Q: What does Boltzmann equation in r2SCAN give for Lu2Ru2O7 in Fd-3m?
A: The coherence fraction κ$_{C}$/(κ$_{P}$ + κ$_{C}$) at 300 K from r2SCAN BTE calculations is 15.00 % and the mean fractional phonon linewidth ⟨Γ/ω⟩ at T = 300 K from r²SCAN is 3.9 %.